{"formula": "a-In–Ga–Zn–O with cation ratio In:Ga:Zn = 2:1:1", "case": "O atom (neighbours Ga at 1.87 Å (which has 5 O), In at 2.08 Å (4 O), In at 2.21 Å (5 O); 1.61 Å from the defect) at an O vacancy (charge +2; the missing O was bonded to 2 In, 1 Ga and 1 Zn; nearest metals In at 2.1 Å, Ga at 2.4 Å, In at 2.7 Å, Zn at 2.7 Å and In at 3.5 Å), 1 eV line broadening, absolute energy scale set by the measured peak of ZnO", "xc": "r²SCAN with a full core hole", "remark": "such values missed their lab check; a learned potential made the glass", "O K-edge absorption onset at a cross section of 0.25 Mb [eV]": 531.78, "normalized first moment of the O K-edge XAS spectrum over 528–548 eV [eV]": 538.57, "energy of the 1st of 3 peaks in the oxygen K-edge X-ray absorption spectrum [eV]": 533.8, "absorption peak position E_peak at the O K edge (peak 2 of 3) [eV]": 537.4, "energy of the 3rd of 3 peaks in the O K-edge XAS spectrum [eV]": 544.2}
{"formula": "alpha-quartz GeO2", "sg": "P3121", "case": "Y on Ge's site, charge +2, spin 3/2, about C1 symmetry, nucleus: Ge with 4 O at 1.74 to 1.79 Å, 1.79 Å from the atom with the most spin", "xc": "PBEsol on HSE06 geometries", "remark": "a lower, rearranged state exists; a state with opposed spins is lower; the ground state is unsure; the sign means little, as η is near 1", "⁷³Ge quadrupolar coupling constant [MHz]": 9.41}